Calculated properties

[learned potential, on a structure that it relaxed and DFT didn't] NbCo2Ni(100) surface [Ama2, #40]: MLIP adsorption energy E_ads of H at the MLIP-relaxed geometry = -0.75 eV, MLIP adsorption energy E_ads of N at the MLIP-relaxed geometry = -0.67 eV, MLIP adsorption energy difference (H minus N) at MLIP-optimized geometries = -0.08 eV
[PET-MAD, on a structure that it relaxed and DFT didn't] HfP2 [Pnma], (210) surface: MLIP adsorption energy E_ads of H at the MLIP-relaxed geometry = -0.08 eV